{"compound": "BrCa2F3", "space_group": "Pn-3m", "method": "r²SCAN", "enthalpy of formation [eV atom⁻¹]": -3.38}
{"compound": "CsAgSeF6", "space_group": "P312", "method": "PBEsol", "enthalpy of formation [eV atom⁻¹]": -1.82}
{"compound": "SrMgCdN2", "space_group": "I4mm", "method": "PBEsol", "enthalpy of formation [eV atom⁻¹]": -0.23}
{"compound": "BaInCu2", "space_group": "R3m", "method": "SevenNet-l3i5 (machine-learned potential)", "enthalpy of formation [eV atom⁻¹]": -0.14}
{"compound": "AgIn4Ni", "space_group": "P4/mmm", "method": "OFR2", "enthalpy of formation [eV atom⁻¹]": -0.13}
{"compound": "As2CaSrZn", "space_group": "Cmc2_1", "method": "HSE06", "enthalpy of formation [eV atom⁻¹]": -1.13}
{"compound": "Pb4GeTe5", "space_group": "I4/mmm", "method": "optB88-vdW", "enthalpy of formation [eV atom⁻¹]": -0.41}
{"compound": "AlCaGaS4", "space_group": "Cmcm", "method": "PET-OMat-S (machine-learned potential)", "enthalpy of formation [eV atom⁻¹]": -1.22}
{"compound": "Hf2S2Se4V", "space_group": "C2", "method": "HSE06", "remark": "doubtful: it includes the strain energy of another functional's geometry", "enthalpy of formation [eV atom⁻¹]": -1.34}
{"compound": "Hg4SSeTe2", "space_group": "Amm2", "method": "r2SCAN+SOC", "enthalpy of formation [eV atom⁻¹]": -0.23}
{"compound": "Br5Fr2Na3", "space_group": "C2/m", "method": "PET-MAD-S 1.6 (machine-learned potential)", "enthalpy of formation [eV atom⁻¹]": -1.91}
{"compound": "As2Cs2SSe4Te", "space_group": "P1", "method": "HSE06", "remark": "doubtful: it relaxed to a cell whose proportions differ from the given one's by over 8%", "enthalpy of formation [eV atom⁻¹]": -0.47}